{"formula": "orthorhombic TiP₂S₆", "sg": "Fdd2, no. 43", "xc": "DFT (r2SCAN)", "principal component of the electric field gradient at the titanium site [×10²¹ V/m²]": -1.74, "quadrupole asymmetry parameter for titanium": 0.28, "modulus of the titanium nuclear quadrupole coupling e²Qq/h [MHz]": 10.4, "highest pure quadrupole resonance frequency of titanium [MHz]": 2.21, "principal component of the electric field gradient at the phosphorus site [×10²¹ V/m²]": 0.31, "quadrupole asymmetry parameter for phosphorus": 0.93}
{"formula": "Na3NpPu2Se6", "sg": "C2/m", "xc": "r²SCAN+rVV10", "distance between the nearest plutonium and selenium atoms [Å]": 2.92, "distance between the nearest neptunium and selenium atoms [Å]": 2.93, "distance between the nearest sodium and selenium atoms [Å]": 3.02}
{"formula": "monoclinic HfZrTiNi₄As₄", "sg": "Pm, no. 6", "xc": "DFT (r2SCAN)", "total DOS at the Fermi energy calculated with SOC [per eV per atom]": 0.17}
{"formula": "monoclinic Sn₃Te₂Cl₂", "sg": "C2/m, no. 12", "xc": "hybrid DFT (HSE06)", "calculated direct band gap [eV]": 1.08, "calculated E_gap with SO coupling [eV]": 0.29, "calculated lowest direct bandgap including spin-orbit interaction [eV]": 0.96}
{"formula": "H-type La2Si2O7", "sg": "P-1", "xc": "DFT (r2SCAN)", "Bader partial charge averaged over La sites [e]": 2.27, "Bader partial charge averaged over Si sites [e]": 3.31, "Bader partial charge averaged over O sites [e]": -1.59}
{"formula": "monoclinic La₈NiGa₂", "sg": "C2/m, no. 12", "xc": "DFT (r2SCAN)", "bulk modulus [GPa]": 38}
{"formula": "monoclinic C₆H₅N₃", "sg": "P2₁/m, no. 11", "xc": "r²SCAN+rVV10", "bulk modulus [GPa]": 15}
{"formula": "Sc3Co4Al", "sg": "Pmmm", "xc": "DFT (r2SCAN)", "average volume of scandium atoms by Bader partitioning [Å3]": 10.3, "average volume of cobalt atoms by Bader partitioning [Å3]": 18.9, "average volume of aluminum atoms by Bader partitioning [Å3]": 8.8}
{"formula": "orthorhombic RbCuNpSe₃", "sg": "Cmcm, no. 63", "xc": "hybrid DFT (HSE06)", "calculated direct band gap [eV]": 1.92}
{"formula": "Sc2W2Si2C", "sg": "C2/m", "xc": "DFT (r2SCAN)", "perceptual lightness L*": 75, "CIELAB red-green coordinate a*": -1, "yellowness (b*)": 0.00, "chroma in the CIE L*a*b* colour space": 1}
{"formula": "monoclinic La₆AgIn₃", "sg": "P2₁/m, no. 11", "xc": "DFT (r2SCAN)", "enthalpy of formation [eV per atom]": -0.44}
{"formula": "Pd2Pt3Zn", "sg": "Fddd", "xc": "DFT (r2SCAN)", "enthalpy of formation [eV per atom]": -0.27}
{"formula": "orthorhombic SrCa₇Mg₅", "sg": "Imm2, no. 44", "xc": "DFT (r2SCAN)", "Fermi-level density of states [per eV per atom]": 0.83}
{"formula": "monoclinic AgSn₂GeSe₄", "sg": "P2/m, no. 10", "xc": "DFT (r2SCAN)", "4d orbital population per Ag atom (occupied states)": 9.8, "mean energy of the filled silver 4d states measured from the Fermi level [eV]": -4.03, "5s orbital population per Sn atom (occupied states)": 1.8, "mean energy of the filled tin 5s states measured from the Fermi level [eV]": -6.27, "5p orbital population per Sn atom (occupied states)": 1.8, "4s orbital population per Ge atom (occupied states)": 1.9}
{"formula": "tetragonal Fe₅Co₃", "sg": "I4/mmm, no. 139", "xc": "DFT (r2SCAN)", "reflectance (λ = 450 nm) [%]": 52, "reflectance (λ = 550 nm) [%]": 53, "reflectance (λ = 633 nm) [%]": 55, "reflectance (λ = 650 nm) [%]": 54}
{"formula": "tetragonal Mn₂Pd₉Al", "sg": "P4/mmm, no. 123", "xc": "DFT (r2SCAN)", "largest sphere-integrated spin magnetisation [Bohr magnetons]": 4.17}
{"formula": "tetragonal Y₅Ru₂Sn", "sg": "I4/mcm, no. 140", "xc": "DFT (r2SCAN)", "V/N [A^3/atom]": 25.4}
{"formula": "trigonal Y₂CuGa₃", "sg": "P3m1, no. 156", "xc": "DFT (r2SCAN)", "volume-normalised absorption cross-section of a small spherical particle in water over 400–700 nm [μm²/μm³]": 14, "volume-normalised absorption cross-section of a small spherical particle in water over 700–1350 nm [μm²/μm³]": 4.1}
{"formula": "monoclinic Na₃Ba₂USe₆", "sg": "C2/m, no. 12", "xc": "r²SCAN+rVV10", "largest sphere-integrated spin magnetisation [Bohr magnetons]": 1.35}
{"formula": "Ru3GaGe2", "sg": "P4/mmm", "xc": "DFT (r2SCAN)", "Fermi-level density of states [per eV per atom]": 0.26}
{"formula": "cubic BaRhZn₃", "sg": "Pm3̄m, no. 221", "xc": "DFT (r2SCAN)", "V/N [A^3/atom]": 23.0}
{"formula": "cubic LaReCdH₆", "sg": "F4̄3m, no. 216", "xc": "hybrid DFT (HSE06)", "calculated E_gap [eV]": 2.65}
{"formula": "cubic Zr₆AgAu", "sg": "Pm3̄, no. 200", "xc": "DFT (r2SCAN)", "average volume of zirconium atoms by Bader partitioning [Å3]": 18.7, "average volume of silver atoms by Bader partitioning [Å3]": 27.0, "average volume of gold atoms by Bader partitioning [Å3]": 30.0}
{"formula": "orthorhombic KYCdSe₃", "sg": "Cmcm, no. 63", "xc": "r²SCAN+rVV10", "calculated direct band gap [eV]": 2.55}